Calculated properties

| Formula | Space group | Case | Functional | Remark | Result |
|---|---|---|---|---|---|
| SbTe2 | P-3m1 | (20-21) surface plane | r2SCAN+rVV10 | perhaps lowered by a distortion | surface energy σ 0.26 J/m^2 |
| MgTi4C3 | R-3m | - | DFT (r2SCAN) | - | enthalpy of formation -0.79 eV atom⁻¹ |
| Ca2Ga2GeO7 | P2_1 | - | DFT (r2SCAN) | - | V/N 13.4 Å^3/atom |
| cubic perovskite barium zirconate | - | - | r2SCAN with the gap of HSE06, with independent particles | - | film extinction coefficient at 365 nm 0.00; film n at 365 nm 2.15 |
| C14 MgCo2 | P63/mmc | - | DFT (r2SCAN) | - | ratio of the second-largest to the largest principal plasma energy 1; solar absorptivity of a planar surface 29 %; luminous transmittance in daylight (10 nm film) 24 %; plasmonic figure of merit −ε′/ε″ at 633 nm 0.54; R at 633 nm 63 %; reflectance difference between polarizations at 633 nm 4 points |
| sulvanite-type copper tantalum selenide | P-43m | - | HSE06, on the structure from r2SCAN+rVV10 | - | electronic contribution to the relative permittivity at the HSE06 level 6.15 |
| Rh2Zn3 | I4/mmm | - | DFT (r2SCAN) | - | compression modulus 168 GPa |
| Ca2InN | Cmcm | element: In | r2SCAN, harmonic | - | min. optical phonon freq. at Γ (DFT-r2SCAN, neg. if imag.) 48 cm^-1; r2SCAN maximum zone-center phonon frequency without the nonanalytic correction 484 cm^-1; ω_min at cell-doubling q-points (r2SCAN, negative if imaginary) 35 cm^-1; largest imaginary phonon frequency (r2SCAN, given as negative, 0 if none) 0 cm^-1; highest r2SCAN phonon frequency 497 cm^-1; phonon DOS centroid (r2SCAN) 211 cm^-1 |
| TlLaSe2 | R-3m | - | r2SCAN+rVV10 | - | mass density 6.57 g/cm³; energy above the lowest-energy combination of other phases -4 meV per atom; E_coh 4.64 eV atom⁻¹ |
| Ba3InN | Amm2 | - | DFT (r2SCAN) | - | compression modulus 21 GPa |
| Nd(HCO2)(SO4)·H2O | P4_1 | (102) surface plane | r2SCAN+rVV10 | - | surface energy σ 0.68 J/m^2 |
| LiVSiO4 | Pnma | - | r2SCAN+U | the magnetic order is undecided | maximum local moment m_max 1.56 Bohr magnetons; magnetic polarization J 0.34 T; energy of the lowest non-ferromagnetic order relative to the ferromagnetic state 0.0 meV per magnetic atom |